Computed values

Cu (Fm-3m), solute Ru on the (111) surface, unreconstructed, with the B step (close-packed, with a triangular microfacet), on the vicinal (332) surface with terraces 11.7 Å wide, one Ru per 7.6 Å of step, with Ru as an adatom on the terrace by r²SCAN+rVV10 on rescaled PBEsol geometries (remark: relaxed with another moment than this method's) -> μ(Ru) 2.3 Bohr magnetons
Ti2N (P42/mnm), Ru migration by the interstitial mechanism by DFT (r2SCAN) -> magnetic moment of the ruthenium atom in the minimum-energy configuration 0.0 Bohr magnetons, defect-induced volume change upon relaxation, lowest-energy state 15.1 Å^3, minimum Ru-Ti distance in the ground state 2.04 Å